DFT results

compound	system	theory	remark	result
Si(100)-(2×1) with Cl-Si-Si-Cl surface dimers (one Cl per dimer atom)	methylsilane adsorbed, lateral cell area 1.18 nm², under 10 Pa of gas	transition-state theory on r2SCAN+rVV10	not checked against measurements	log₁₀ of the equilibrium fractional surface coverage of the undissociated molecule at 250 °C, reactions excluded -9.1
bare Cu(111)	imidazole adsorbed, 0.88 nm² cell, gas at 10 Pa	transition-state theory on r2SCAN+rVV10	-	log₁₀ of the equilibrium fractional surface coverage of the undissociated molecule at 250 °C, reactions excluded -3.3
amorphous Si3N4 with 4.3 NH2 and 4.3 NH per nm²	(2,4-dimethylpentadienyl)(ethylcyclopentadienyl)ruthenium adsorbed, 1.16 nm² cell, gas at 10 Pa	transition-state theory on optB88-vdW//r2SCAN+rVV10	not checked against measurements; one patch of a glass that a learned potential made; the slab has a lower form	log₁₀ of the equilibrium fractional surface coverage of the undissociated molecule at 250 °C, reactions excluded -4.3
bare W(110) surface	tetrakis(dimethylamido)molybdenum adsorbed on a full inhibitor layer of bis(dimethylamino)dimethylsilane (bound by SiMe2(NMe2)2 → SiC4H12N* + C2H6N*; 1.3 per nm²), less one molecule per cell,, lateral cell area 1.48 nm², under 10 Pa of gas	transition-state theory on optB88-vdW//r2SCAN+rVV10	not checked against measurements; the inhibitors move aside, over an unknown barrier; with estimated vibrations	log₁₀ of the equilibrium fractional surface coverage of the undissociated molecule at 250 °C, reactions excluded 0.0
bare Ru(0001) surface	RuO4 adsorbed on a full inhibitor layer of 1,3-dimethylimidazol-2-ylidene (bound by IMe → C5H7N2* + ½ H2; 3.8 per nm²), less one molecule per cell,, lateral cell area 1.57 nm², under 10 Pa of gas	transition-state theory on r2SCAN+rVV10	not checked against measurements; with estimated vibrations	log₁₀ of the equilibrium fractional surface coverage of the undissociated molecule at 250 °C, reactions excluded 0.0
amorphous Ta2O5 with 4.7×10¹⁴ OH/cm²	H2O adsorbed on a full inhibitor layer of trimethoxy(propyl)silane (bound by Si(nPr)(OMe)3 + H* → SiC5H13O2* + CH4O; 1.6 per nm²), lateral cell area 1.27 nm², under 10 Pa of gas	transition-state theory on ωB97M-V//r2SCAN+rVV10	r2SCAN+rVV10 missed its lab check on layers' densities and losses; one patch of a glass that a learned potential made; the slab has a lower form	log₁₀ of the equilibrium fractional surface coverage of the undissociated molecule at 250 °C, reactions excluded -7.0
bare Mo(110)	bis(tert-butylimido)bis(dimethylamido)molybdenum adsorbed on a full inhibitor layer of bis(dimethylamino)dimethylsilane (bound by SiMe2(NMe2)2 → SiC6H17N2* + ½ H2; 2.0 per nm²), less one molecule per cell,, 1.54 nm² cell, gas at 10 Pa	transition-state theory on rev-vdW-DF2//r2SCAN+rVV10	not checked against measurements; the inhibitors move aside, over an unknown barrier; with estimated vibrations	log₁₀ of the equilibrium fractional surface coverage of the undissociated molecule at 250 °C, reactions excluded -7.7
bare Co(0001) surface	MoCl5 adsorbed on a full inhibitor layer of 3-hexyne (bound by hexyne → C6H9* + ½ H2; 3.4 per nm²), lateral cell area 1.47 nm², under 10 Pa of gas	transition-state theory on rev-vdW-DF2//r2SCAN+rVV10	not checked against measurements; each molecule is taken to wait as the bound ion; the adsorbed precursor is ionized, so this holds only at about one per cell; with estimated vibrations	log₁₀ of the equilibrium fractional surface coverage of the undissociated molecule at 400 °C, reactions excluded -3.6